First-principles data

According to r2SCAN+rVV10, the reaction O-H* + Ru(PhEt)(Et-chd) → O-Ru(PhEt)(Et-chd·H)* (Ru(PhEt)(Et-chd) = (1-ethyl-1,4-cyclohexadiene)(ethylbenzene)ruthenium) at a full inhibitor layer of (dimethylamino)trimethylsilane (bound by SiMe3(NMe2) + H* → SiC3H9* + C2H7N; 2.8 per nm²), less one molecule per cell, on amorphous SiO2 surface bearing 4.1 OH groups per nm² (simulation cell cross-section 1.45 nm²) (remark: not checked against measurements; an unconfirmed saddle; one patch of a glass that a learned potential made; the slab has a lower form) has a TS energy relative to separated reactants of 0.15 eV, a transition-state energy relative to the adsorbed state of 1.01 eV and an inhibitor-induced shift in transition-state energy (inhibited minus uninhibited surface, each at its best site) of 0.95 eV.